DFT results

formula; space group; theory; remark; result; observed
KMg2Zn2As3; R-3m; r2SCAN+rVV10; -; magnetic moment per atom 0.00 μ_B/atom; -
Ag3O; P-31m; optB86b-vdW; -; magnetic moment per atom 0.00 μ_B/atom; -
BaCo3O6; R-3; r2SCAN+U; -; magnetic moment per atom 0.00 μ_B/atom; -
V₂CN; P6₃/mmc, #194; DFT-r2SCAN; -; "mass density 6.09 g cm⁻³; atomization energy per atom 6.29 eV atom⁻¹; electronic density of states at the Fermi level N(EF) 0.54 per eV per atom"; -
Zr₆RuAs₂; P6̄2m, #189; DFT-r2SCAN; -; magnetic moment per atom 0.00 μ_B/atom; -
La₂PtSi₂; Cmcm, #63; DFT-r2SCAN; -; "mass density 7.37 g cm⁻³; energy relative to competing phases 46 meV per atom; atomization energy per atom 5.61 eV atom⁻¹; electronic density of states at the Fermi level N(EF) 0.63 per eV per atom"; -
LuRe₂B₂C; I4/mmm, #139; DFT-r2SCAN; -; "mass density 12.75 g cm⁻³; energy relative to competing phases 293 meV per atom; atomization energy per atom 6.76 eV atom⁻¹; electronic density of states at the Fermi level N(EF) 0.45 per eV per atom"; -
ThMnNiGe₂; I4̄m2, #119; DFT-r2SCAN; -; energy by which FM order is favored over the best competing order 91 meV per magnetic atom; -
LiIn2AlCl6; Imm2; r2SCAN+rVV10; -; formation energy -1.54 eV atom⁻¹; -
CsKPd; P6̄2m, #189; DFT-PBE; -; "mass density 3.73 g cm⁻³; atomization energy per atom 1.70 eV atom⁻¹"; -
β-Ag₂Te; -; r2SCAN+rVV10; -; calculated direct gap Eg^dir 0.38 eV; -
Sc₂NiSi; Amm2, #38; DFT-PBE; -; "mass density 4.17 g cm⁻³; atomization energy per atom 5.07 eV atom⁻¹; electronic density of states at the Fermi level N(EF) 0.60 per eV per atom"; -
CaBe(OH)₄; I222, #23; DFT-HSE06; -; volume per atom 8.2 Å^3/atom; -
YbBr₃; R3̄, #148; r2SCAN+rVV10; -; "mass density 5.25 g cm⁻³; energy relative to competing phases -28 meV per atom; atomization energy per atom 3.54 eV atom⁻¹"; density = 5.117 g/cm³ (trigonal)
Ta₃Si; I4̄, #82; DFT-r2SCAN; -; "mass density 14.09 g cm⁻³; energy relative to competing phases 27 meV per atom; atomization energy per atom 7.59 eV atom⁻¹; electronic density of states at the Fermi level N(EF) 0.52 per eV per atom"; Ta3Si (PTi3 type, P42/n): density = 14.11 g/cm³
MnPtReO7; C2/m; DFT-r2SCAN; -; volume per atom 12.4 Å^3/atom; -
InVO3; Pmmn; DFT-r2SCAN; -; calculated band gap Eg 0.64 eV; -
V₃Mn₃BeSi₂; P6̄2m, #189; DFT-r2SCAN; -; "modulus of rigidity (G) 101 GPa; E-modulus 237 GPa"; -
MnTi₂S₆; P3̄m1, #164; r2SCAN+rVV10; -; volume per atom 18.9 Å^3/atom; -
Nb₂MnSi₂; P4/mbm, #127; DFT-r2SCAN; -; "largest atomic magnetic moment 3.30 μB; saturation magnetization 0.00 T; magnitude of the spin polarization at the Fermi level 0.0 %; energy by which FM order is favored over the best competing order -18.6 meV per magnetic atom"; -
KAuO₂; Immm, #71; r2SCAN+rVV10; -; "mass density 6.16 g cm⁻³; energy relative to competing phases 35 meV per atom; atomization energy per atom 3.51 eV atom⁻¹"; KAuO2 (Pmmm): density = 7.06 g/cm³ (X-ray powder diffraction)
MgFeF₄; Cmmm, #65; r2SCAN+U; the magnetic order is undecided; "largest atomic magnetic moment 3.48 μB; saturation magnetization 0.00 T; energy by which FM order is favored over the best competing order 0.0 meV per magnetic atom"; -
PH₄Cl₃; P1̄, #2; r2SCAN+D4; -; mass density 1.80 g cm⁻³; -
Ca₃AsBr₃; Pm3̄m, #221; DFT-r2SCAN; -; "mass density 3.48 g cm⁻³; atomization energy per atom 3.92 eV atom⁻¹"; -
CuAlSnS₄; Cmcm, #63; DFT-r2SCAN; -; magnetic moment per atom 0.00 μ_B/atom; -
NiAs-type CoS; P6₃/mmc, #194; DFT-r2SCAN; -; "mass density 5.78 g cm⁻³; energy relative to competing phases 102 meV per atom; atomization energy per atom 4.21 eV atom⁻¹; electronic density of states at the Fermi level N(EF) 0.52 per eV per atom"; density = 5.45 g/cm³ (sulfur-rich CoS1+x, x = 0.04-0.13), cohesive energy = 805 kJ/mol, or 4.17 eV per atom (heats of formation)
MgZnS₂; Pna2₁, #33; DFT-HSE06; -; calculated band gap Eg 4.08 eV; -
Gd₆Ag₂Au; P6̄2m, #189; DFT-r2SCAN; -; volume per atom 28.1 Å^3/atom; -
Cu₂MnO₄; Pmmn, #59; DFT-r2SCAN; -; "largest atomic magnetic moment 2.52 μB; saturation magnetization 0.00 T; energy by which FM order is favored over the best competing order -23 meV per magnetic atom"; -
MnPF₆; R3̄, #148; DFT-HSE06; -; "HSE06 band gap reduction on ferromagnetic spin alignment 0.72 eV; Eg (HSE06, FM) 1.46 eV"; -
Ca₂Si₃; P3m1, #156; DFT-r2SCAN; -; volume per atom 23.8 Å^3/atom; -
MnHfN₂; P3m1, #156; DFT-r2SCAN; -; magnetic moment per atom 0.00 μ_B/atom; -